Simulation summary

Within transition-state theory on r2SCAN+rVV10, the reaction O-HfI3* + NH3 → O-HfI2(NH2)* + HI (co-reactant's ligand exchange; following O-H* + HfI4 → O-HfI3* + HI; the grafted Hf is bonded to one O and one OH of the surface) on alpha-cristobalite SiO2 (101) surface, single silanol coverage 4.9 /nm² (slab model with a 1.63 nm² lateral cell) (remark: this method missed its lab check on barriers; a lower path may exist; the products lie above the transition state) is found to have a log rate (base 10, s⁻¹ per free site) with the gas at 1 Torr as the initial state, at 300 °C of -1.9, a log rate (base 10, s⁻¹ per free site) with the gas at 1 Torr as the initial state, at 400 °C of -1.4, a log₁₀ of the first-order rate constant for reaction from the adsorbed state, in s⁻¹, at 100 °C of -7.9, a log₁₀ of the first-order rate constant for reaction from the adsorbed state, in s⁻¹, at 200 °C of -3.6, a log₁₀ of the first-order rate constant for reaction from the adsorbed state, in s⁻¹, at 300 °C of -0.7 and a log₁₀ of the first-order rate constant for reaction from the adsorbed state, in s⁻¹, at 400 °C of 1.3. The reaction PH3(g) → PH2* + H* (dissociative adsorption) at the two atoms of one dimer (bare As and bare As) on clean GaAs(001)-β2(2×4) (first-layer dimer, supercell area 2.55 nm²) was studied in transition-state theory on ωB97M-V//r2SCAN+rVV10 (remark: r2SCAN+rVV10 missed its lab check on barriers), where its log rate (base 10, s⁻¹ per free site) with the gas at 1 Torr as the initial state, at 400 °C equals -6.0, its log rate (base 10, s⁻¹ per free site) with the gas at 1 Torr as the initial state, at 550 °C equals -4.5, its log rate (base 10, s⁻¹ per free site) with the gas at 1 Torr as the initial state, at 700 °C equals -3.3, its log₁₀ of the first-order rate constant for reaction from the adsorbed state, in s⁻¹, at 400 °C equals -1.0, its log₁₀ of the first-order rate constant for reaction from the adsorbed state, in s⁻¹, at 550 °C equals 1.4 and its log₁₀ of the first-order rate constant for reaction from the adsorbed state, in s⁻¹, at 700 °C equals 3.1. Within transition-state theory on HSE06-D3(BJ)//r2SCAN+rVV10 with a ωB97M-V cluster correction, the etch step (*Ge)SiHF2 + HF(g) → *GeH + SiHF3(g) (HF breaking the last Si-Ge back bond) on H-Ge(111) surface with each top Ge atom singly terminated (simulation box with 1.25 nm² in-plane area) (remark: r2SCAN+rVV10 missed its lab check on barriers) is found to have a log10 of the rate of passage through the TS in s⁻¹ per free site from the gas-phase reactant at 1 Torr and 25 °C of -18.1, a log10 of the rate of passage through the TS in s⁻¹ per free site from the gas-phase reactant at 1 Torr and 250 °C of -9.2, a log10 of the rate of passage through the TS in s⁻¹ per free site from the gas-phase reactant at 1 Torr and 600 °C of -4.4, a base-10 logarithm of the first-order rate constant in s⁻¹ for reaction of the adsorbed reactant at 25 °C of -11.7 and a base-10 logarithm of the first-order rate constant in s⁻¹ for reaction of the adsorbed reactant at 250 °C of -1.7. The etch step (*Si)3Si• + HCl(g) → (*Si)3SiCl + H(g) (the dangling bond taking Cl from HCl) on Si(111), with one H on each top Si atom (1.15 nm² cell) was studied in transition-state theory on HSE06-D3(BJ)//r2SCAN+rVV10 with a CCSD(T) cluster correction (remark: this method missed its lab check on barriers; semilocal DFT tends to lower or remove radicals' barriers), where its log10 of the rate of passage through the TS in s⁻¹ per free site from the gas-phase reactant at 1 Torr and 25 °C equals -9.0, its log10 of the rate of passage through the TS in s⁻¹ per free site from the gas-phase reactant at 1 Torr and 250 °C equals -3.5, its log10 of the rate of passage through the TS in s⁻¹ per free site from the gas-phase reactant at 1 Torr and 600 °C equals -0.3 and its base-10 logarithm of the first-order rate constant in s⁻¹ for reaction of the adsorbed reactant at 25 °C equals -1.5.